First-principles data

We ran HSE06 on triclinic ScSeS (100) (space group No. 2) (film thickness 14.9 Å) and found that its γ_surf is 0.66 J/m^2.
When tetragonal thallium monosulfide (100) (space group No. 140) (film thickness 3.8 Å) is calculated with r²SCAN, the γ_surf is 0.23 J/m^2.